Calculated properties

Task: estimate the r2SCAN+U result for rhombohedral NiGaO3 (No. 161).
Answer: cell volume per atom 9.4 A^3/atom

Task: estimate the r2SCAN result for L21 Fe2TiAl.
Answer: B0 194 GPa

Q: What does r2SCAN give for monoclinic Ti8C4N3 (No. 12)?
A: The B0 is 250 GPa.

Task: estimate the r2SCAN+U result for orthorhombic Li6MnO4 (No. 62).
Answer: stabilisation energy of spiral magnetic order with respect to the lowest-energy collinear order 4.8 meV per magnetic atom, magnitude of the spin-spiral wave vector q 437 ° per nm, real-space periodicity of the spiral magnetic order 8 Å and angle away from parallel or antiparallel alignment for the spiral's nearest rotating spins 38 °